Simulation summary

When an Al interstitial in α-Al2O3 (charge 0, spin 1/2, about C3 symmetry, nucleus: Al with 3 O at 1.80 Å and 1 Al at 2.24 Å, part of the defect, 2.42 Å from the atom with the most spin) is calculated with DD-PBE0 on HSE06 geometries (remark: the state is in doubt; the isotropic part lacks core polarization), the a_iso(²⁷Al) is 398 MHz and the b(²⁷Al) = (A_∥ − A_iso)/2 is 43.7 MHz.